Calculated properties

| Compound | Space group | System | Theory | Remark | Energy relative to r2SCAN's most stable site (O next to 6 Ti, host C displaced off the lattice sites), without zero-point energy [eV] |
|---|---|---|---|---|---|
| hexagonal Ti3SiC2 | P6_3/mmc | interstitial oxygen, another low site, O next to 3 Si and 2 Ti, 1.77 Å from the nearest ideal Si site | DFT-r2SCAN | not checked against measurements; the lowest interstitial has a host atom off its site, which may take a high barrier to reach | 0.05 |